Calculated properties

crystal	space group	case	method	remark	result
TiCo6Al5	Cmmm	neutral Al-site vacancy (site 3 of 3), calculated in a cell of 36 atoms	r2SCAN meta-GGA	-	mean outward NN displacement Δr around the defect -0.002 angstrom; displacement d_max of the most displaced host atom 0.043 angstrom
MnFeHfSi2 (100)	I-4m2	film thickness 3.7 Å	PBEsol+DMFT	-	largest long-lived d-shell local moment in the paramagnetic state 2.491 μ_B; maximum instantaneous local moment of a d shell 2.917 μ_B
Ti2MoCu (110)	Fm-3m	film thickness 4.3 Å	PBEsol+DMFT	-	largest long-lived d-shell local moment in the paramagnetic state 0.221 μ_B; maximum instantaneous local moment of a d shell 1.780 μ_B; QP mass enhancement 1.196
Y3SbO7	Cmcm	Hf substituting for Y (8-fold site), 1 in 12	DFT (PBEsol)	-	maximum local spin moment 0.166 μ_B
Hf2TiInN	P4/mmm	neutral N-site vacancy, calculated in a cell of 30 atoms	r2SCAN meta-GGA	doubtful: the moment doesn't fit the electron count, so bands are partly filled on this k-mesh	net μ_spin per cell 1.326 μ_B; maximum local spin moment 0.632 μ_B
CuAsO2	P-1	sheet, 2 layers	LDA+U	-	hole effective mass (harmonic mean over directions) 0.882 m₀
MgCd6Se3Te4	R3m	neutral Te vacancy (site 3 of 4), 42-atom cell	HSE06 hybrid DFT	-	calculated largest spacing between adjacent energy levels near the Fermi level 1.283 eV; calculated highest occupied to lowest unoccupied eigenvalue gap 1.283 eV
EuH2 (europium(II) hydride)	Pnma	(001) slab, film thickness 13.8 Å	HSE06 hybrid DFT	-	maximum local spin moment 6.714 μ_B
PbSn2HgTe4	P2/m	neutral antisite Te on the Sn sublattice (site 1 of 2), 32-atom supercell, elemental reference states	HSE06 hybrid DFT	doubtful: it includes the strain energy of another functional's geometry	defect formation energy 0.9 eV
InSbSSe2	-	neutral antisite Se on the In sublattice in a sheet, calculated in a cell of 35 atoms	HSE12	-	calculated largest spacing between adjacent energy levels near the Fermi level 1.135 eV; calculated highest occupied to lowest unoccupied eigenvalue gap 1.135 eV; net μ_spin per cell 1 μ_B; maximum local spin moment 0.183 μ_B
Hf3VCo4Si4	Pm	-	DFT (PBEsol)	-	calculated bandgap 0.0 eV
NbW3S7Se	Cm	Cl substitutional on S (site 4 of 7), substitution level 1/14	GFN1-xTB (tight binding)	-	DOS within ~0.4 eV of EF 0.356 states/eV per atom
HgZn5S4Te2	R3	neutral S-site vacancy (site 2 of 2), 24-atom supercell, elemental reference states	MACE-MPA-0 (machine-learned potential)	-	defect formation energy 2.5 eV
MoCoGe4	Pmc2_1	-	r2SCAN+rVV10	-	DOS within ~0.4 eV of EF 0.375 states/eV per atom
HfS3 (hafnium trisulfide)	P2_1/m	Zn substitutional on Hf, substitution level 1/12	HSE06+D3(BJ)	doubtful: it includes the strain energy of another functional's geometry	substitution energy 6.4 eV
Ga3Al3N5P	Pm	neutral N vacancy (site 5 of 5), 24-atom cell	HSE06 hybrid DFT	-	calculated highest occupied to lowest unoccupied eigenvalue gap 0.000 eV
ordered Mg0.25Cd0.75S	P-43m	-	PET-OMat-S (machine-learned potential)	-	Voigt–Reuss–Hill shear modulus 18.37 GPa; VRH-averaged elastic modulus E 49.47 GPa; energy of mixing ΔE_mix (reference states: CdS and MgS, both in space group F-43m) 1.476 meV per atom; Poisson's ratio (Hill) 0.347; polycrystalline P-wave velocity 4.418 km s⁻¹; isotropic aggregate VS 2.140 km s⁻¹
ordered Sr1.5Ca0.5Al2O5	P1	-	DFT (PBEsol)	doubtful	hole effective mass (harmonic mean over directions) 1.371 m₀
Hf3TaNi2 (110)	Fmm2	film thickness 8.8 Å	SevenNet-l3i5 (machine-learned potential)	-	specific surface energy 1.5 J/m²
BaMg5Pt2 (010)	Immm	film thickness 8.2 Å	HSE12s	-	E_vac − EF 3.2 eV
HfNi6Zn	P-6m2	-	r2SCAN+rVV10	-	DOS within ~0.4 eV of EF 0.821 states/eV per atom; spin polarisation of the electronic states near the Fermi level -31.35 %; maximum local spin moment 0.201 μ_B
γ-TiAl	P4/mmm	neutral Ti-on-Al antisite, 32-atom cell	DFT (PBEsol)	-	DOS within ~0.4 eV of EF 0.941 states/eV per atom
Na2BaMgP2O8	P-3	S substitutional on O (5-fold site), substitution level 1/24	r2SCAN meta-GGA	-	substitution energy 3.4 eV
CaCu2Ge	P6_3/mmc	-	HSE06 hybrid DFT	doubtful: it includes the strain energy of another functional's geometry	enthalpy of formation -0.3 eV atom⁻¹
Cd4ZnSeTe4	Cm	neutral Cd vacancy (site 3 of 4), 30-atom cell, from the pure elements	r2SCAN+rVV10	-	defect formation energy 2.8 eV
Ti5WCo4	P4/mmm	-	DFT (PBEsol)	-	C33 311.3 GPa; C44 59.29 GPa; Poisson's ratio (Hill) 0.370; polycrystalline P-wave velocity 5.708 km s⁻¹; isotropic aggregate VS 2.591 km s⁻¹; θD from the mean sound velocity 367.6 K
Bi3Te4	C2/m	-	r2SCAN+D3(BJ)	-	theoretical density 7.833 g/cm^3; ⟨dNN⟩ 3.095 angstrom; avg. distance from Te to its 3 NNs 3.116 angstrom
SrAgCrTe3 (010)	P2_1/m	film thickness 4.2 Å	DFT (PBEsol)	-	maximum local spin moment 3.041 μ_B
ordered In0.5Ga0.5P0.5As0.5	P2	neutral P-site vacancy (site 1 of 2), calculated in a cell of 24 atoms	HSE06 hybrid DFT	doubtful: the run may have ended in a false, metastable or unconverged electronic or spin state	calculated largest spacing between adjacent energy levels near the Fermi level 0.668 eV; calculated highest occupied to lowest unoccupied eigenvalue gap 0.000 eV; net μ_spin per cell 0.000 μ_B; maximum local spin moment 0.000 μ_B
CoNi2Al2	I4/mmm	-	DFT (PBEsol)	doubtful	DOS within ~0.2 eV of EF 0.510 states/eV per atom
ordered Cd0.5Hg0.5S0.5Se0.5 (11-20)	P3m1	film thickness 4.2 Å	HSEsol	-	calculated bandgap 2.6 eV
K3InCl6	R-3	neutral Cu in an interstitial position, 30-atom supercell, elemental reference states	r2SCAN+rVV10	doubtful: it includes the strain energy of another functional's geometry	defect formation energy 1.9 eV